Computed values

AgC3O3N2H3S (P2_1/c, no. 14) by G0W0 from r²SCAN => theoretical E_g^QP (G₀W₀) 6.08 eV
Ba2Sb2O5 (Pnma, no. 62) by r2SCAN => modulus of rigidity (G) 20 GPa, elastic modulus (E) 52 GPa
beta-Sr2SiO4, (10-1) face by G0W0 from r²SCAN, with the vacuum from r²SCAN => E_vac − E_VBM at the G0W0 level 7.36 eV, electron affinity from one-shot GW -0.14 eV
BaIr3Ga2 (P6/mmm, no. 191) by r2SCAN => theoretical density 12.86 g/cm3, atomisation energy per atom 5.34 eV atom⁻¹, total DOS at the Fermi energy 0.50 per eV per atom
HoCrO3 (Pnma) by r²SCAN+rVV10 => cell volume per atom 10.7 Å³ per atom
CrMnPt6 (P4/mmm, no. 123), (001) face by r2SCAN => surface energy per unit area 2.09 J m⁻²
NaMgAs (P4/nmm), (001) surface by r²SCAN+rVV10 => EA (semi-local DFT) 1.35 eV, E_vac − E_VBM (semilocal DFT) 3.09 eV
Ba4Nb3O10 (I4/mmm, no. 139) by r²SCAN, for its lowest face => E_surf 0.48 J m⁻²
MoRu3 (P-6m2, no. 187), (0001) face by RPBE => RPBE adsorption energy of CO -1.642 eV
scheelite-type CaMoO4 (I4_1/a, no. 88), gap: G0W0 by the Bethe-Salpeter equation (on r²SCAN's bands) => E_b^BSE (lowest singlet exciton) 1.478 eV, first bright exciton energy above S_1 351 meV, splitting between the lowest singlet and the first non-dark singlet 167 meV, total oscillator strength f_tot of the first bright exciton 0.25 per nm³, lowest bright exciton oscillator strength for optimally polarised light 0.7 per nm³, energy of the lowest singlet exciton relative to the lowest triplet 262.5 meV
GaAl2P3 (Cc, no. 9) by r2SCAN => cell volume per atom 20.5 Å³ per atom
Bi16GaSn15O56 (P-1) by r2SCAN (remark: the magnetic order is undecided) => total magnetic moment per atom 0.01 μB/atom
MnFe2Ga3 (P4/mmm, no. 123) by r2SCAN => total magnetic moment per atom 0.00 μB/atom
Ag2InGaTe2Se2 (C2, no. 5), N at an interstitial site by the study of a defect (r²SCAN+rVV10, against HSE06's band edges) => E_f(defect) at E_F = (E_V + E_C)/2 for the most favorable chemical potentials 3.42 eV, interstitial E_f at E_F = E_g/2 (elemental chemical potential) 2.39 eV
Pd5Au7 (C2/m, no. 12), (31-3) face by RPBE => surface energy per unit area 0.86 J m⁻²
ordered BaSe0.5S0.5 (R-3m, no. 166) by r²SCAN+rVV10 => cell volume per atom 34.3 Å³ per atom